First-principles data

With the Boltzmann equation for a metal (on r2SCAN's electron-phonon coupling, with PBEsol's spin-orbit correction), we obtain for CaPtIn (Pnma) a mean free path of electrons at 300 K of 9.1 nm, a phonon-limited resistivity at 300 K in r2SCAN, with any correction for spin-orbit coupling of 22.21 μΩ cm, a resistivity at 300 K of a square wire 8 nm wide in r2SCAN, with any correction for spin-orbit coupling of 26.3 μΩ cm, a Drude lifetime of the electrons at 300 K in r2SCAN, with any correction for spin-orbit coupling of 14.0 fs, a ratio of the highest to the lowest resistivity by direction in r2SCAN, with any correction for spin-orbit coupling of 1.86 and a phonon-limited resistivity at 300 K along the best direction in r2SCAN, with any correction for spin-orbit coupling of 15.61 μΩ cm.
With phonons alone in PBEsol, at 300 K, we obtain for Hf2Se3 (Cc, No. 9) a mean free path of electrons at 300 K of 2.2 nm.
Calculations on Zr5TaC6 (C2/m) with phonons alone in PBEsol, at 300 K yield a mean free path of electrons at 300 K of 11.1 nm.
Calculations on Ti2HgN (P63/mmc, No. 194) with phonons alone in r2SCAN, at 300 K yield a mean free path of electrons at 300 K of 8.2 nm.
With phonons alone in PBEsol, at 300 K, we obtain for Zr3CuC (Cmcm) a mean free path of electrons at 300 K of 5.0 nm.
Calculations on CaMgPd (Pnma, No. 62) with phonons alone in r2SCAN, at 300 K yield a mean free path of electrons at 300 K of 17.5 nm and a phonon-limited resistivity at 300 K in r2SCAN, with any correction for spin-orbit coupling of 9.81 μΩ cm.
Calculations on Sr2ZnAl7 (P4mm, No. 99) with phonons alone in PBEsol, at 300 K yield a mean free path of electrons at 300 K of 14.4 nm.
With the Boltzmann equation for a metal (on r2SCAN's electron-phonon coupling, with PBEsol's spin-orbit correction), we obtain for Ta2NbC3 (Immm, No. 71) a mean free path of electrons at 300 K of 3.7 nm, a phonon-limited resistivity at 300 K of 22.43 μΩ cm, a resistivity at 300 K of a square wire 8 nm wide in r2SCAN, with any correction for spin-orbit coupling of 25.4 μΩ cm, a Drude lifetime of the electrons at 300 K in r2SCAN, with any correction for spin-orbit coupling of 3.9 fs, a ratio of the highest to the lowest resistivity by direction in r2SCAN, with any correction for spin-orbit coupling of 1.17 and a phonon-limited resistivity at 300 K along the best direction in r2SCAN, with any correction for spin-orbit coupling of 20.71 μΩ cm.
With phonons alone in PBEsol, at 300 K, we obtain for Hf3ZrN4 (Pm-3m, No. 221) a mean free path of electrons at 300 K of 6.2 nm.
Calculations on Ca2Pd2Cd (C2/c) with phonons alone in r2SCAN, at 300 K yield a mean free path of electrons at 300 K of 11.7 nm and a phonon-limited resistivity at 300 K in r2SCAN, with any correction for spin-orbit coupling of 16.06 μΩ cm.
With phonons alone in PBEsol, at 300 K, we obtain for Mg2Ga5 (I4/mmm, No. 139) a mean free path of electrons at 300 K of 11.5 nm.
With phonons alone in PBEsol, at 300 K, we obtain for C15 YAl2 a mean free path of electrons at 300 K of 6.2 nm.
Calculations on Rh7Sn (P4/mmm, No. 123) with the Boltzmann equation for a metal (on r2SCAN's electron-phonon coupling, with PBEsol's spin-orbit correction) yield a mean free path of electrons at 300 K of 4.4 nm, a phonon-limited resistivity at 300 K of 26.10 μΩ cm, a resistivity at 300 K of a square wire 8 nm wide in r2SCAN, with any correction for spin-orbit coupling of 34.2 μΩ cm, a Drude lifetime of the electrons at 300 K in r2SCAN, with any correction for spin-orbit coupling of 10.2 fs, a ratio of the highest to the lowest resistivity by direction in r2SCAN, with any correction for spin-orbit coupling of 1.95 and a phonon-limited resistivity at 300 K along the best direction in r2SCAN, with any correction for spin-orbit coupling of 21.86 μΩ cm.
Calculations on Hf2CuGe4 (Cmcm) with phonons alone in r2SCAN, at 300 K yield a mean free path of electrons at 300 K of 9.1 nm.
With phonons alone in PBEsol, at 300 K, we obtain for Y3Zr2N4 (C2/m, No. 12) a mean free path of electrons at 300 K of 6.6 nm.
Calculations on Sc6Te2S (P21/c) with phonons alone in PBEsol, at 300 K yield a mean free path of electrons at 300 K of 2.3 nm.
With phonons alone in r2SCAN, at 300 K, we obtain for Sc3Ru3BP2 (P-62m, No. 189) a mean free path of electrons at 300 K of 9.9 nm and a phonon-limited resistivity at 300 K in r2SCAN, with any correction for spin-orbit coupling of 37.03 μΩ cm.